Computed values

With r2SCAN+rVV10, we obtain for Zr2Te3Se (space group P-3m1) a shear modulus of elasticity of 19.7 GPa, an E of 47.8 GPa, a Poisson's ratio ν of 0.21, a density ρ of 5.97 g cm⁻³, a bulk modulus B of 24.9 GPa and a universal anisotropy index A^U of 1.6.